{"formula": "Cd₃Zn₂Se₂Te₃", "sg": "Cm", "case": "Au at the Cd position (next to 4 Se), 1 in 9", "xc": "PET-OMat-S+D3(BJ) (machine-learned potential)", "substitutional energy [eV]": 1.72}
{"formula": "GaAlNAs", "sg": "Pmn21", "case": "(100) surface, 5.2 Å film", "xc": "HISS", "CBM depth below vacuum [eV]": 3.91}
{"formula": "Ca4Pd2N", "sg": "I4/mmm", "case": "neutral O interstitial, 35-atom cell", "xc": "HSE06 hybrid DFT", "electronic density of states near the Fermi level (within about 0.4 eV) [states/eV per atom]": 0.279}
{"formula": "Ti2TaSn", "sg": "P4/mmm", "case": "neutral Ta-on-Ti antisite, 32-atom cell", "xc": "LAK", "electronic density of states near the Fermi level (within about 0.4 eV) [states/eV per atom]": 0.694}
{"formula": "MgAu₈Al₂", "sg": "C2/m", "case": "(110) slab, 7.7 Å film", "xc": "DFT-LDA", "remark": "doubtful: it includes the strain energy of another functional's geometry", "surface energy γ [J m⁻²]": 1.35}
{"formula": "stannite Cu2HgSnSe4", "sg": "I-42m", "case": "V substituting for Sn, 1 in 5", "xc": "PET-OMat-S (machine-learned potential)", "substitutional energy [eV]": -0.15}
{"formula": "AgCu5P", "sg": "P4/mmm", "case": "Te substituting for P, 1 in 4", "xc": "DFT-LDA", "electronic density of states near the Fermi level (within about 0.4 eV) [states/eV per atom]": 0.331}
{"formula": "MgOsO₄", "case": "(010) surface slab, about 13 Å thick ({110} on the underlying tetragonal axes), with S for the outermost O", "xc": "r2SCAN meta-GGA", "work function Φ [eV]": 5.64}
{"formula": "HfTi3Se8", "sg": "P1", "xc": "sX-LDA", "remark": "doubtful: it includes the strain energy of another functional's geometry", "alloy formation enthalpy from the Pca21 parent compounds HfSe₂ and TiSe₂ [meV/atom]": 7.318}
{"formula": "IrCo₃Ni₂", "sg": "P3m1", "xc": "HSE06 hybrid DFT", "calculated bandgap [eV]": 0.00}
{"formula": "CoNi₅Cu₄", "sg": "P4/mmm", "case": "Zn at the Cu position (site 2 of 2), 25% Zn", "xc": "PBEsol+DMFT", "highest long-lived on-site d-electron moment in the paramagnetic (PM) phase [μ_B]": 1.081, "largest instantaneous d-electron local moment [μ_B]": 1.665}
{"formula": "titanium dioxide-II", "case": "Cu at the Ti position, 25% Cu", "xc": "r2SCAN meta-GGA", "net spin magnetization integrated over the cell [μ_B]": 1, "largest atomic spin magnetic moment [μ_B]": 0.597}
{"formula": "RuRh4Al5", "sg": "P4/mmm", "case": "(110) surface, 6.3 Å film", "xc": "DFT (PBEsol)", "surface energy γ [J m⁻²]": 2.30}
{"formula": "SrPdCuGe₂", "sg": "I4̄m2", "case": "(100) slab, 4.3 Å film", "xc": "HSE12", "calculated bandgap [eV]": 0.00}
{"formula": "YPdAu₄", "sg": "R3m", "case": "Cd at the Au position (6-fold site), 25% Cd", "xc": "AM05", "electronic density of states near the Fermi level (within about 0.4 eV) [states/eV per atom]": 0.413}
{"formula": "anatase-type zirconia", "case": "(110) slab, 4.2 Å film", "xc": "r2SCAN meta-GGA", "ionisation energy [eV]": 5.51}
{"formula": "Mg₂YAg", "sg": "F4̄3m", "xc": "HSE06 hybrid DFT", "electronic density of states near the Fermi level (within about 0.2 eV) [states/eV per atom]": 0.469, "average Fermi velocity [10⁵ m/s]": 5.326}
{"formula": "CdAl4As4Se", "sg": "R3m", "case": "Te substituting for As (site 1 of 4), 1 in 16", "xc": "HSE06 hybrid DFT", "calculated largest gap near E_F [eV]": 2.067, "calculated energy gap between occupied and unoccupied states [eV]": 0.000}
{"formula": "Au₈Cu₄Bi", "sg": "C2/m", "case": "Ni at the Au position (14-fold site), 1 in 16", "xc": "DFT (PBEsol)", "electronic density of states near the Fermi level (within about 0.4 eV) [states/eV per atom]": 0.401}
{"formula": "Pb₅S₃Se₂", "sg": "C2/m", "case": "Br at the S position (site 1 of 2), 1 in 9", "xc": "DFT (PBEsol)", "length of lattice vector a [Å]": 13.94, "length of lattice vector b [Å]": 4.257, "cell length c [Å]": 10.54, "avg. dopant–NN distance (6 neighbors) [Å]": 3.181, "per-atom volume change ΔV/V_0 [%]": 1.534}
{"formula": "Ba₃Sc₂ZrO₉", "sg": "P3̄m1", "case": "Mg at the Sc position, 25% Mg", "xc": "HSE06 hybrid DFT", "electronic density of states near the Fermi level (within about 0.4 eV) [states/eV per atom]": 0.671}
{"formula": "MgCu₈In₃", "sg": "P3m1", "case": "neutral vacant In site (next to 12 Cu, 3 In and 1 Mg), 36-atom cell, from the pure elements", "xc": "vdW-DF-cx", "remark": "doubtful: it includes the strain energy of another functional's geometry", "defect formation energy [eV]": 1.35}
{"formula": "Ni₃Cu₇", "sg": "C2/m", "case": "(100) slab, 12.4 Å film", "xc": "HSE06 hybrid DFT", "remark": "doubtful: it includes the strain energy of another functional's geometry", "surface energy γ [J m⁻²]": 1.92}
{"formula": "akimotoite (magnesium metasilicate)", "sg": "R3̄", "case": "Cd at the Si position, 1 in 8", "experiment": "undoped MgSiO3 (enstatite, Pbca): band gap = 8.8 eV (300 K, normal-incidence specular reflectance)", "xc": "LC-ωPBE", "remark": "doubtful", "calculated largest gap near E_F [eV]": 6.488}